{"formula": "LiEuPSe4", "sg": "Ama2, no. 40", "xc": "revPBE", "remark": "in its own antiferromagnetic order", "magnetic moment per atom [μB per atom]": 0.00}
{"formula": "orthorhombic Cr7C3", "xc": "revPBE+D3", "magnetic moment per atom [μB per atom]": 0.00}